Computed values

Crystal	Case	Theory	Remark	Isotropic hyperfine parameter a(⁶⁹Ga) [MHz]	Anisotropic part (A∥ − a_iso)/2 of the ⁶⁹Ga hyperfine interaction [MHz]
GaN	iron substitutional on gallium neighboring a native nitrogen interstitial, charge +1, spin 5/2, about C1 symmetry, nucleus: Ga with 4 N at 1.93 to 1.96 Å, 3.17 Å from the atom with the most spin	HSE06 hybrid DFT	a state with opposed spins is lower; not HSE06's ground state; the isotropic part lacks core polarization	6.21	0.96